DFT results

Calculations on the reaction AlI3* → AlI3(g) at the added Al atom (originally bonded to 5 F) on α-AlF3(01-12) with one added AlF3 unit (1.92 nm² cell) with r2SCAN+rVV10 (remark: not checked against measurements; a state may be metastable) yield a desorption energy of the etch product of 2.72 eV.
With rev-vdW-DF2//r2SCAN+rVV10, we obtain for the reaction Zn(CO)2* + 2 F* → Zn vacancy + ZnF2(CO)2(g) at a top Zn atom (originally bonded to 4 F and 1 O) on fluorinated hexagonal wurtzite (P6_3mc) ZnO(10$\bar{1}$0) with 11.9 F/nm² (1.34 nm² cell) (remark: not checked against measurements; a state may be metastable; the surface is metastable, as it has a lower form) a desorption energy of the etch product of 2.40 eV.
With HSE06-D3(BJ)//r2SCAN+rVV10, we obtain for the reaction GaBr* + 2 F* → Ga vacancy + GaF2Br(g) at a top Ga atom (originally bonded to 3 F and 2 O) on fluorinated β-phase Ga$_2$O$_3$(010) with 11.6 F per square nanometre (1.37 nm² cell) (remark: not checked against measurements; the surface is metastable, as it has a lower form) a desorption energy of the etch product of 4.51 eV.
Calculations on the reaction Al(dmae)* + 2 F* → Al vacancy + AlF2(dmae)(g) (dmae = 2-dimethylaminoethoxide) at a top Al atom (originally bonded to 3 O and 3 F) on fluorinated α-Al2O3(0001), with 15.3 F per nm² (1.37 nm² cell) with RPBE//r2SCAN+rVV10 (remark: not checked against measurements) yield a desorption energy of the etch product of 1.03 eV.
Calculations on the reaction ScI2* + F* → Sc vacancy + ScFI2(g) at a top Sc atom (originally bonded to 6 F) on six-coordinated surface site of ScF$_3$(100) (1.62 nm² cell) with RPBE//r2SCAN+rVV10 (remark: not checked against measurements; includes a rearrangement of the surface; the vacancy's form may be peculiar to r2SCAN+rVV10) yield a desorption energy of the etch product of 3.45 eV.
With rev-vdW-DF2//r2SCAN+rVV10, we obtain for the reaction Hf(Me2amd)3* + F* → Hf vacancy + HfF(Me2amd)3(g) (Me2amd = N,N'-dimethylacetamidinate) at a top Hf atom (originally bonded to already come out onto the surface, 6.3 Å from its site, and has 6 F) on fluorinated monoclinic HfO2(-111), with 18.3 F per nm² (in a rebuilt form of the surface, 1.31 nm² cell) (remark: not checked against measurements; the surface has many rebuilt forms, and lower ones may exist; the surface is metastable, as it has a lower form) a desorption energy of the etch product of 3.42 eV.
Calculations on the reaction Zr(NH3)* + 4 F* → Zr vacancy + ZrF4(NH3)(g) at a top Zr atom (originally bonded to 6 F) on β-ZrF$_4$ (100) facet (1.54 nm² cell) with rev-vdW-DF2//r2SCAN+rVV10 (remark: not checked against measurements) yield a desorption energy of the etch product of 3.03 eV.
Calculations on the reaction Hf(SCH3)3* + F* → Hf vacancy + HfF(SCH3)3(g) at a top Hf atom (originally bonded to 6 F) on (100) surface of HfF$_4$ (1.52 nm² cell) with HSE06-D3(BJ)//r2SCAN+rVV10 (remark: not checked against measurements; a state may be metastable) yield a desorption energy of the etch product of 3.92 eV.
With RPBE//r2SCAN+rVV10, we obtain for the reaction Mg(acnac)* + Cl* → Mg vacancy + MgCl(acnac)(g) (acnac = 4-iminopent-2-en-2-olate) at a top Mg atom (originally bonded to 5 Cl) on MgCl2(10-14) (1.56 nm² cell) (remark: not checked against measurements) a desorption energy of the etch product of 1.12 eV.
Calculations on the reaction Ni(hfac)2* + 2 H* (on O) → Ni vacancy holding 2 H + Ni(hfac)2(g) at a top Ni atom (originally bonded to 5 O) on NiO (100) surface, no adsorbates (1.38 nm² cell) with RPBE//r2SCAN+rVV10 (remark: not checked against measurements; a structure isn't fully relaxed; another spin state is close in energy; crowded by its periodic images) yield a desorption energy of the etch product of -1.09 eV.
With HSE06-D3(BJ)//r2SCAN+rVV10, we obtain for the reaction MgCl2(TMEDA)* + 2 H* (on O) → Mg vacancy holding 2 H + MgCl2(TMEDA)(g) (TMEDA = tetramethylethylenediamine) at a top Mg atom (originally bonded to 5 O) on MgO (100) surface, no adsorbates (1.41 nm² cell) (remark: not checked against measurements; a state may be metastable) a desorption energy of the etch product of 2.53 eV.
With RPBE//r2SCAN+rVV10, we obtain for the reaction Co(DME)* + 2 Cl* → Co vacancy + CoCl2(DME)(g) (DME = 1,2-dimethoxyethane) at a top Co atom (originally bonded to 5 Cl) on (10$\bar{1}$4) surface of CoCl$_2$ (1.49 nm² cell) (remark: not checked against measurements) a desorption energy of the etch product of -0.05 eV.
With RPBE//r2SCAN+rVV10, we obtain for the reaction Ga(Me2amd)* + 2 F* → Ga vacancy + GaF2(Me2amd)(g) (Me2amd = N,N'-dimethylacetamidinate) at a top Ga atom (originally bonded to 5 F) on 5-coordinated surface site of GaF$_3$ (01$\bar{1}$2) (2.01 nm² cell) (remark: not checked against measurements) a desorption energy of the etch product of 2.07 eV.
With r2SCAN+rVV10, we obtain for the reaction Zr(CH3)2* + 2 F* → Zr vacancy + ZrF2(CH3)2(g) at a top Zr atom (originally bonded to already come out onto the surface, 6.4 Å from its site, and has 6 F) on F-covered monoclinic ZrO$_2$($\bar{1}$11), 18.0 F atoms/nm² (in a rebuilt form of the surface, 1.33 nm² cell) (remark: not checked against measurements; includes a rearrangement of the surface; the surface has many rebuilt forms, and lower ones may exist; the surface is metastable, as it has a lower form) a desorption energy of the etch product of 2.26 eV.
Calculations on the reaction Sn(CH3)4* → Sn vacancy + Sn(CH3)4(g) at a top Sn atom (originally bonded to 5 O and 1 F) on fluorinated rutile SnO2(110), with 9.3 F per nm² (1.29 nm² cell) with rev-vdW-DF2//r2SCAN+rVV10 (remark: not checked against measurements; a state may be metastable; sensitive to the slab's thickness; the last uptake includes an O atom's return to its site) yield a desorption energy of the etch product of 0.73 eV.
With RPBE//r2SCAN+rVV10, we obtain for the reaction HfBr* + 3 F* → Hf vacancy + HfF3Br(g) at a top Hf atom (originally bonded to 6 F) on HfOF$_2$ in the amorphous phase (1.39 nm² cell) (remark: not checked against measurements; one site of one small amorphous model) a desorption energy of the etch product of 0.65 eV.
With rev-vdW-DF2//r2SCAN+rVV10, we obtain for the reaction Zn* + 2 Cl* → Zn vacancy + ZnCl2(g) at a top Zn atom (originally bonded to 4 Cl) on (100)-oriented δ-ZnCl$_2$ surface (1.82 nm² cell) (remark: not checked against measurements) a desorption energy of the etch product of 2.22 eV.
Calculations on the reaction Y(TMEDA)* + 3 F* → Y vacancy + YF3(TMEDA)(g) (TMEDA = tetramethylethylenediamine) at a top Y atom (originally bonded to 8 F) on YF3(010) (1.66 nm² cell) with ωB97M-V//r2SCAN+rVV10 (remark: not checked against measurements) yield a desorption energy of the etch product of 5.76 eV.
Calculations on the reaction In(HCOO)3* → In vacancy + In(HCOO)3(g) at a top In atom (originally bonded to 6 F) on InF3(01-12) (1.17 nm² cell) with r2SCAN+rVV10 (remark: not checked against measurements; a state may be metastable) yield a desorption energy of the etch product of 4.26 eV.
Calculations on the reaction AlH* + 2 F* → Al vacancy + AlHF2(g) at a top Al atom (originally bonded to 4 F and 2 O) on AlOF in the amorphous phase (in a rebuilt form of the surface, 1.39 nm² cell) with rev-vdW-DF2//r2SCAN+rVV10 (remark: not checked against measurements; one site of one small amorphous model) yield a desorption energy of the etch product of 4.33 eV.
With HSE06-D3(BJ)//r2SCAN+rVV10, we obtain for the reaction Cu(PMe3)2* + 2 Cl* → Cu vacancy + CuCl2(PMe3)2(g) at a top Cu atom (originally bonded to 4 Cl) on (001) surface of CuCl$_2$ (1.67 nm² cell) (remark: not checked against measurements; a lower magnetic state may exist; a state may be metastable; a structure isn't fully relaxed; another spin state is close in energy; includes a change of distant moments; its electronic state is in doubt) a desorption energy of the etch product of 2.13 eV.
Calculations on the reaction Ti* + 4 F* → Ti vacancy + TiF4(g) at a top Ti atom (originally bonded to 4 O and 2 F) on fluorinated anatase TiO$_2$(101), with 10.3 F per nm² (1.16 nm² cell) with r2SCAN+rVV10 (remark: not checked against measurements) yield a desorption energy of the etch product of 3.58 eV.
Calculations on the reaction Ni(DME)* + 2 Cl* → Ni vacancy + NiCl2(DME)(g) (DME = 1,2-dimethoxyethane) at a top Ni atom (originally bonded to 5 Cl) on (10$\bar{1}$4) surface of NiCl$_2$ (1.44 nm² cell) with HSE06-D3(BJ)//r2SCAN+rVV10 (remark: not checked against measurements) yield a desorption energy of the etch product of 2.97 eV.
Calculations on the reaction Hf(NH3)2* + 4 F* → HfF4(NH3)2(g) at the added Hf atom (originally bonded to 6 F) on HfF4(100) with one added HfF4 unit (1.52 nm² cell) with ωB97M-V//r2SCAN+rVV10 (remark: not checked against measurements) yield a desorption energy of the etch product of 3.44 eV.